Computed values

the (110) tetragonal Ir2 V1 Zn1 surface (No. 123) (9.9 Å slab) was studied in PBEsol, where its electron work function equals 5.07 eV.
Within HISS+SOC, the (110) tetragonal Ga1 Rh2 Ta1 surface (No. 123) (6.1 Å slab) is found to have an electron work function of 4.57 eV.
Within HSE06, the (101̄0) rhombohedral Au2 Ba1 Mg1 surface (No. 166) (8.1 Å slab) is found to have an electron work function of 3.10 eV.
the (110) tetragonal Hf4 Rh5 Sc1 surface (No. 123) (6.9 Å slab) was studied in r2SCAN, where its electron work function equals 4.10 eV.
the (100) tetragonal Al2 Ba1 Ge2 surface (No. 139) (4.3 Å slab) was studied in vdW-DF2, where its electron work function equals 4.02 eV.
the (110) tetragonal Cd1 Pb2 Sn1 Te4 surface (No. 99) (15.8 Å slab) was studied in r2SCAN, where its electron work function equals 4.35 eV.
Within PBEsol, a film with its surfaces parallel to the (100) planes of Au1 Ta1 W1 (t ≈ 8 Å, outermost Au atoms replaced with Cu) is found to have an electron work function of 4.20 eV.
Within PBEsol, the (010) orthorhombic Ga2 Rh2 Sr1 surface (No. 70) (10.5 Å slab) is found to have an electron work function of 3.97 eV.
the (112̄0) rhombohedral Co1 Fe1 Ni3 surface (No. 160) (6.1 Å slab) was studied in r2SCAN, where its electron work function equals 4.25 eV.
the (100) tetragonal Sb1 Si1 V1 surface (No. 129) (8.8 Å slab) was studied in r2SCAN, where its electron work function equals 4.38 eV.
the (010) monoclinic Ag2 Au1 Pt1 surface (No. 12) (8.5 Å slab) was studied in PBEsol, where its electron work function equals 4.78 eV.
the (100) tetragonal Cu2 Mg1 Mn1 S4 surface (No. 121) (10.6 Å slab) was studied in r2SCAN, where its electron work function equals 5.38 eV.
the (100) tetragonal Au3 Mn1 surface (No. 139) (4.0 Å slab) was studied in HSE06, where its electron work function equals 4.81 eV.
Within PBEsol, the (010) surface of CaIrGaSn (Cmc21) (10.5 Å film) is found to have an electron work function of 3.01 eV.
Within HSE06, the (001) surface of NiTi (P21/m) (4.6 Å film) is found to have an electron work function of 3.90 eV.
the (110) tetragonal Cu1 Rh4 Zr5 surface (No. 123) (4.6 Å slab) was studied in r2SCAN+SOC, where its electron work function equals 3.80 eV.
A film with its surfaces parallel to the (110) planes of Nb1 Pd2 Zr3 (~10 Å thick ({110} of the parent cubic lattice), outermost Pd replaced by Ni) was studied in HISS, where its electron work function equals 3.86 eV.
Within HSE06, the (112̄0) rhombohedral C3 Hf1 Mo1 Ta2 surface (No. 160) (7.8 Å slab) is found to have an electron work function of 3.84 eV.
Within vdW-DF3-opt2, the (110) monoclinic N3 O2 Zr8 surface (No. 12) (16.5 Å slab) is found to have an electron work function of 3.38 eV.
the (100) monoclinic Ni1 P3 W2 surface (No. 12) (12.1 Å slab) was studied in r2SCAN, where its electron work function equals 4.64 eV.
Within LDA, a film with its surfaces parallel to the (001) planes of Ga6 Ir4 Y1 (thickness: approx. 9 Å, indexing: ordered cell, substitution: Ge for outermost Ga) is found to have an electron work function of 5.14 eV.
Within optPBE-vdW, the (010) monoclinic Mn1 Ti4 Zr1 surface (No. 12) (8.9 Å slab) is found to have an electron work function of 4.18 eV.
the (101̄0) trigonal Al2 Ir3 Mn1 surface (No. 164) (3.7 Å slab) was studied in optB88-vdW, where its electron work function equals 4.61 eV.
A (11-20) film of LaAuAs (about 9 Å thick (on the ordered crystal's own axes)) was studied in r2SCAN, where its electron work function equals 4.29 eV.